formula & symmetry & theory & result & expt. \\
\hline
KGe$_2$VCl$_8$ & P$\bar{1}$, triclinic & r2SCAN+U+rVV10 & magnetisation μ$_{0M}$ 0.077 T & - \\
Co$_{12}$YB$_6$ & R$\bar{3}$m, rhombohedral & DFT (r2SCAN) & magnetisation μ$_{0M}$ 0.60 T; spin polarization at the Fermi level -29 % & saturation moment per atom 0.342 μB (SrNi12B6 type, 4.2 K) \\
MgCr2O(PO4)2 & Pnma & r2SCAN+U & magnetisation μ$_{0M}$ 0.45 T & - \\
NpPb$_2$Rb$_3$Se$_6$ & C2/m, monoclinic & r2SCAN+rVV10 & magnetisation μ$_{0M}$ 0.066 T; spin polarization at the Fermi level -19 % & - \\
Cr2VTe4 & Cm & DFT (r2SCAN) & magnetisation μ$_{0M}$ 0.60 T; spin polarization at the Fermi level 97 % & - \\
Al$_4$RhNi$_{15}$ & P4/mmm, tetragonal & DFT (r2SCAN) & magnetisation μ$_{0M}$ 0.37 T; spin polarization at the Fermi level -48 % & - \\
Pu$_7$GeCl$_{12}$ & R$\bar{3}$, rhombohedral & r2SCAN+U & magnetisation μ$_{0M}$ 0.70 T; spin polarization at the Fermi level 100 % & - \\
Am2TiO4 & I4/mmm & r2SCAN+U & magnetisation μ$_{0M}$ 1.73 T; spin polarization at the Fermi level 87 % & - \\